First-principles data

According to PBE0-D3(BJ)//ωB97X-D3(BJ), the gas-phase dissociative electron attachment e⁻ + POCl → PO + Cl⁻ (remark: not checked against measurements) has a thermochemical threshold energy at 0 K of 0.28 eV.
At the DFT (r2SCAN) level, interstitial O in amorphous In-Ga-Zn oxide (In:Ga:Zn = 3:1:1) (at a site where it rests at charge 0 as a peroxide ion, with O bonded to In at 2.19 Å, In at 2.24 Å, and O bonded to Zn at 2.05 Å, In at 2.21 Å, In at 2.22 Å, Fermi level at the conduction band minimum, against ½O2) (remark: a learned potential made the glass; not checked against measurements, and a related check on crystals missed; one site in one model) shows a formation energy (charge 0) of 0.89 eV and a formation energy (charge -2) of 0.01 eV.